Simulation summary

Compound; Symmetry; Case; Functional; Remark; Relative energy E_rel (reference: Immm ordering) [meV/atom]
orthorhombic ordered Ge0.75Si0.25O2; Cmmm, no. 65; -; PW91; doubtful: it includes the strain energy of another functional's geometry; -2.900
orthorhombic ordered Sn0.75Si0.25O2; Pmmm, no. 47; Pmmm configuration, 0% heteroatomic pairs; PBE; -; 59.07